At the r2SCAN+rVV10 + SOC level, the Mn_Mo-V_Te defect pair in a free-standing 2H-MoTe₂ monolayer (remark: such values missed their lab check) shows a (0/+) level relative to the valence band maximum of 0.00 eV, a (0/+) level's depth below the conduction band minimum of 1.04 eV, an ε(+1/0) − E_vac of -4.95 eV, a (−/0) level relative to the valence band maximum of 0.48 eV, a (−/0) level's depth below the conduction band minimum of 0.56 eV and an ε(0/-1) − E_vac of -4.46 eV. At the harmonic transition-state theory on r2SCAN+rVV10//rev-vdW-DF2 level, the decomposition of adsorbed SiCl₃OC(CH₃)(CHC(CH₃)(O)) to adsorbed acetylacetonate and adsorbed SiCl₃ on the silicon-terminated (011) face of RhSi in the MnP structure (indexed with b < a < c) (acac: acetylacetonate) (remark: the same calculation in rev-vdW-DF2 missed its lab check on barriers) shows a log10(k_rev/s⁻¹) at 300 °C, per site at unit coverages of -3.9 and a log10 of the probability of reaction per surface impingement from the gas at 300 °C of -0.3. According to ωB97M-V/SMD//B3LYP-D4, the first intermediate in the aqueous cleavage of the Si-Si bond of Si(SiH3)(OH)F-SiH3 (a cluster model of silicon) by OH⁻ (3 further explicit waters, etchant at 1 mol/L, associative path; at this point: adduct) has a Si(central)–Si(leaving) Wiberg index of 0.90, an IAO net charge q(Si) of the central atom of 1.15 e and an IAO charge q(Si) of the leaving atom of 0.29 e. At the r2SCAN meta-GGA level, a Rh interstitial defect (Rhᵢ) in monoclinic hafnium oxide (overall spin moment 0 μB when the defect charge is +3, 1 μB when it is +2) (remark: this method missed its lab check) shows a (2+/3+) level relative to the valence band maximum of 0.68 eV and a (2+/3+) level's depth below the conduction band minimum of 3.91 eV. According to r2SCAN meta-GGA, InGaZnO₄ (space group R3m) doped with 1.4×10²¹ cm⁻³ Ti on 11.1% of the Zn sites (Ga/Zn layer-ordered crystal, periodic neutral dopants, pristine r2SCAN cell, no SOC) (remark: not checked against measurements; dopant states pin the Fermi level, so the carrier count is an estimate) has a Fermi energy measured from the bottom of the conduction band for rigid filling of the undoped host bands with as many electrons of 1.448 eV and a Fermi-level density of states N(EF) for the same number of electrons in rigid host bands of 2.3e+21 per eV per cm³. According to optB88-vdW//rev-vdW-DF2, the reaction SiCH3* → CH3* + Si* on Si-terminated ZrSi2(021) (axes c < a < b) (remark: not checked against measurements) has a ΔEr (each adsorbed species calculated separately) of -0.23 eV. At the a collision-limit estimate on PBE0-D3(BJ) level, the gas-phase reaction Ga(NMe2)3 → Ga(NMe2)2 + NMe2 (remark: not checked against measurements) shows a log10 of an upper bound on the high-pressure rate constant in s⁻¹ at 200 °C of -11.8, a log10 of an upper bound on the high-pressure rate constant in s⁻¹ at 300 °C of -6.2 and a log10 of an upper bound on the high-pressure rate constant in s⁻¹ at 400 °C of -2.3. At the HSE06 on r2SCAN geometries level, an O atom (bonded to 2 In and 1 Ga; 2.86 Å from the defect) at an O vacancy holding two H (charge +2; as one H on metal and a hydroxyl; the missing O was bonded to 2 Ga and 1 Zn; nearest metals Ga at 1.9 Å, Ga at 1.9 Å, Zn at 2.6 Å, In at 3.6 Å and Ga at 3.8 Å) in InGaZnO₄ (amorphous, low density, 5.24 g/cm³) (remark: such values missed their lab check; a learned potential made the glass) shows a ¹⁷O quadrupole coupling C_Q (eQV_zz/h) of 4.65 MHz. According to HSE06-D3(BJ)//r2SCAN+rVV10, the reaction SiH3CH3(g) → SiH2CH3* + H* (dissociative adsorption) at neighbouring atoms of two dimers in one row (bare Ge and bare Ge) on adsorbate-free Ge(001)-(2×1) (lateral cell area of 2.56 nm²) (remark: not checked against measurements) has a precursor-state adsorption energy before reaction (negative = bound) of -0.58 eV and an energy of reaction, from isolated reactants to product of -1.50 eV. According to ωB97M-V//ωB97X-D3(BJ), the gas-phase protolysis RhCl3 + HI → RhCl2I + HCl (remark: this method missed its lab check on transition metals' reaction enthalpies; a ground state's spin is unsure) has an enthalpy change from reactants to products at 298 K of -49.1 kJ/mol, a ΔrG(100 °C, 1 bar) of -53.0 kJ/mol, a ΔrG(200 °C, 1 bar) of -53.9 kJ/mol, a ΔrG(300 °C, 1 bar) of -54.9 kJ/mol and a ΔrG(400 °C, 1 bar) of -55.9 kJ/mol. According to harmonic transition-state theory on rev-vdW-DF2, the elementary step SiH₂F* + * → SiHF* + H* on Mo(111) (remark: this method missed its lab check on barriers) has a log10(kf/s⁻¹) at 200 °C of 10.5, a log10(kf/s⁻¹) at 300 °C of 11.0, a log10(kf/s⁻¹) at 400 °C of 11.3 and a log10(k_rev/s⁻¹) at 300 °C, per site at unit coverages of 9.0. According to r2SCAN meta-GGA, glide by [001] on the (100) slip plane of CuBe [No. 221] has a modulus of the Burgers vector for this slip of 2.673 Å. At the HSE06 hybrid DFT level, an As_2O≡Ga• centre near the interface of Al₂O₃ on cation-terminated In₀.₅Ga₀.₅As(001) (0.5 Å into the In0.5Ga0.5As from interface 2, the lower cation-terminated (001) face of In0.5Ga0.5As against Al2O3, total charge 0, reaction: Ga-H + H2O → Ga-OH + H2) (remark: one path at one site in one model; an end point may not be fully relaxed; the path dips below its end; the products have a lower arrangement; not checked against measurements) shows a final-state energy relative to the isolated neutral passivated site and gas-phase H₂O of 0.15 eV. According to LAK with a full core hole on r2SCAN geometries, the mean spectrum of 8 random O atoms in amorphous In-Zn oxide (In:Zn = 1:1) (defect-free, quenched sample 2, 1 eV broadening, energy scale calibrated to ZnO's measured peak) (remark: such values missed their lab check; a learned potential made the glass) has an oxygen K-edge XAS onset (0.25 Mb cross-section threshold) of 531.22 eV, a spectral centroid Ec of the oxygen K-edge absorption in the range 528 to 548 eV of 538.12 eV, an O K-edge XANES peak energy (peak 1 of 2) of 533.3 eV and an energy position of oxygen K-edge XANES peak 2 of 2 of 537.3 eV. At the r2SCAN-D4//ωB97X-D3(BJ) level, the gas-phase dissociative electron attachment e⁻ + IrI(CO)3 → Ir(CO)3 + I⁻ (remark: not checked against measurements) shows a thermochemical threshold Eth(0 K) of -0.09 eV. According to RPBE//rev-vdW-DF2, *NH₂ → *NH + *H on the Al/Co-terminated CoAl(110) facet has a forward barrier Ea,fwd, referenced to the adsorbed reactant of 0.65 eV. According to r2SCAN+rVV10, P42/nmc tetragonal ZrO₂, Gd on 18.8% of cation sites, compensating O vacancies on 4.69% of O sites (relaxed lattice parameters and positions (zero stress), one Zr₂₆Gd₆O₆₁ SQS, no configurational averaging) (remark: nearer to cubic than to tetragonal) has an average AIM (Bader) charge of Gd of 2.22 e, an average AIM (Bader) charge of Zr of 2.69 e and an average AIM (Bader) charge of O of -1.36 e. At the DFT-LDA level, wurtzite AlN with 29.2% Sc on the cation sublattice (relaxed lattice parameters and positions (zero stress), one Al₃₄Sc₁₄N₄₈ SQS, no configurational averaging) (remark: the same calculation in r2SCAN+rVV10 missed its lab check) shows an ε∞ (E ⊥ c) of 5.25 and an ε∞,∥ of 5.53. At the rev-vdW-DF2 level, the reaction Al(acac)(CH3)2* → Al(CH3)2* + acac* on Al/Ir-terminated IrAl(110) (acac: acetylacetonate) (remark: this method missed its lab check; a bond is so stretched that an adsorbate may be little more than its pieces; the saddle has no imaginary mode on a rigid slab; the barrier may be far too high, as the path may not begin at the reactant's lowest pose; DFT didn't follow the whole path) shows a forward barrier Ea,fwd, referenced to the adsorbed reactant of 1.26 eV. According to HSE06 hybrid DFT, an O vacancy near the interface of SiO2 on the polar faces of 4H-SiC (3.1 Å into the amorphous SiO2 from interface 1, the Si face, (0001), of 4H-SiC against SiO2, at a site bonded to 2 Si) (remark: one site in one model) has a net magnetic moment (spin only) in charge state +1 of 1 μ_B, a shortest Si–Si internuclear distance across the vacancy with defect charge q = +1 of 4.29 Å and a largest atomic Hirshfeld spin population, on Si, charge state +1 of 0.65 μ_B. According to DFT (PBEsol), the band of the scissor of NH2 bonded to Hf and Si (one mode per cell) at the reacting site after the step N-H* + Hf(NMe2)4 → N-Hf(NMe2)3* + HNMe2 on β-Si3N4(0001) with 6.0 NH2 and 6.0 NH per nm² (1.5 nm² cell) (remark: not checked against measurements; the product may have lower forms) has a surface-normal component of the infrared intensity per cell of 3.3 km/mol. According to scalar-relativistic LDA, an isolated system of one neutral chlorine atom and one neutral iodine atom (lowest potential curve found, separated-atom asymptote set to zero) (remark: not checked against measurements) has an interaction energy at a separation of 0.25 Å of 9343.9 eV, an interaction energy at a separation of 0.3 Å of 6216.7 eV, an interaction energy at a separation of 0.35 Å of 4197.4 eV, an interaction energy at a separation of 0.4 Å of 2944.5 eV, an interaction energy at a separation of 0.45 Å of 2140.1 eV and an interaction energy at a separation of 0.5 Å of 1605.4 eV. According to r2SCAN + Boltzmann transport with a constant mean free path, alpha-zirconium diantimonide (r²SCAN geometry, c < a < b setting) (remark: not checked against measurements) has an orbital contribution to the transverse MR ratio (3-axis avg., B·λ = 100 T·nm) of 3.3 %, an orbital contribution to the transverse MR ratio (3-axis avg., B·λ = 1000 T·nm) of 95 %, a three-axis-averaged longitudinal orbital magnetoresistance at Bλ = 100 T·nm of 1.1 % and a three-axis-averaged longitudinal orbital magnetoresistance at Bλ = 1000 T·nm of 16 %. According to ωB97M-V without VV10//ωB97X-D3(BJ), gaseous TaCl2Br2 (name: dibromodichlorotantalum) has a μ_tot of 0.14 D. At the HSE06 hybrid DFT level, a N interstitial defect (Nᵢ) in zinc-blende gallium antimonide [No. 216] (remark: an unsure finite-size correction; a lower state may be missing; this method missed its lab check on levels) shows a zero-phonon energy for electron capture at a centre of charge 0 of 0.52 eV, a reorganization energy for electron capture by the q = 0 defect of 0.32 eV, an average vibrational quantum for electron capture by a centre of charge 0 of 26 meV, a lower bound on the HR factor for electron capture at charge 0 of 11.9 and a classical barrier height Eb for radiationless electron capture at defect charge 0 of 0.03 eV. According to HSE06 hybrid DFT, the N–C complex (N_O–C_Al) in corundum (alumina) (charge +1, spin 1/2, about C1 symmetry, nucleus: O with 4 Al at 1.84 to 2.03 Å, 2.79 Å from the atom with the most spin) (remark: this charge is never the stable one) has an isotropic ¹⁷O HFCC of -3.67 MHz, an anisotropic part b of the ¹⁷O hyperfine interaction (A∥ = a_iso + 2b) of -3.84 MHz, a ¹⁷O NQCC of 2.60 MHz, an EFG asymmetry parameter η of 0.51, a net spin within the atom's Voronoi cell of 0.021 electrons and a Ns↑ − Ns↓ in the atom's PAW sphere of 0.001 electrons. At the ωB97M-V//ωB97X-D3(BJ) level, the gas-phase dissociation Mo(OAc)2⁺ → Mo(OAc) + OAc⁺ (rearranged) (remark: not checked against measurements) shows a 0 K dissociation energy of 5.86 eV. At the scalar-relativistic r2SCAN level, an isolated pair of neutral Ar and Zr atoms (lowest electronic state found, positive if the Zr end is positive) shows a net electric dipole at a pair distance of 1.2 Å of -0.54 D, a net electric dipole at a pair distance of 1.3 Å of 0.11 D, a net electric dipole at a pair distance of 1.4 Å of 0.29 D, a net electric dipole at a pair distance of 1.5 Å of 0.21 D, a net electric dipole at a pair distance of 1.6 Å of -0.68 D and a net electric dipole at a pair distance of 1.8 Å of -1.32 D. According to r2SCAN+rVV10, acetylacetone (enol) adsorbed on Cu₂O(100) model of the Cu native oxide, with 5.6 bridging OH sites per nm² (slab cell with a surface area of 1.43 nm²) (remark: not checked against measurements) has an adsorption energy for molecular (undissociated) adsorption, negative if favorable of -0.90 eV. At the LAK + Landauer transport level, H at the coherent twin boundary of a Σ3 (111)[1-10] symmetric tilt bicrystal of fcc Rh (interstitial solute, 3.2×10¹⁴ atoms/cm²) (remark: the same calculation in r2SCAN missed its lab check on pure metals' clean boundaries; the solute hardly binds there; the solute's site lies off the boundary plane; may not be converged) shows a segregation-induced change in GB specific resistance of 0.0129 fΩ m², a specific resistance of 0.0802 fΩ m², a mean electron reflectivity of 15.2 % and a Landauer G/A of 1.895 ×10¹⁵ S/m². According to r2SCAN-D4//ωB97X-D3(BJ), the gas-phase dissociation AlMe2(NHMe) → AlMe2 + NHMe (remark: not checked against measurements) has a ΔE_diss(0 K) of 4.06 eV. At the HSE06 hybrid DFT level, substitutional F on the S site in freestanding GaS monolayer (remark: such sites, shapes and spins missed their lab check) shows a total spin moment, charge state +1 of 0.0 μ_B, a nearest-neighbour F–Ga distance in charge state +1 of 2.05 Å, a Bader net charge on fluorine in charge state +1 of -0.81 e, a total spin moment, charge state 0 of 1 μ_B, a nearest-neighbour F–Ga distance in charge state 0 of 1.97 Å and a Bader net charge on fluorine in charge state 0 of -0.82 e.